We ran r²SCAN on tetragonal As4Cd2In5LiTe4 [P-42_1m, No. 113] and found that its heat of formation is -0.51 eV per atom. When triclinic ordered Cu3Mg1.2Cd0.8SbO6 [P-1, No. 2] is calculated with r2SCAN+rVV10, the heat of formation is -1.47 eV per atom. When cubic Re3Si4Te3 [Im-3m, No. 229] is calculated with r2SCAN+rVV10, the heat of formation is 0.06 eV per atom. We ran r²SCAN on cubic La3N4Th [Pm-3m, No. 221] and found that its heat of formation is -1.60 eV per atom. When tetragonal BiNaSr2Te [P4/nmm, No. 129] is calculated with r2SCAN+rVV10, the heat of formation is -1.33 eV per atom. When FeTi3TaO10 [C2/m] is calculated with r2SCAN+U, the heat of formation is -2.98 eV per atom. We ran r²SCAN on Cu2HgO4 [Pbcm] and found that its heat of formation is -0.53 eV per atom. We ran r²SCAN on La3ScO6 [R-3] and found that its heat of formation is -3.71 eV per atom.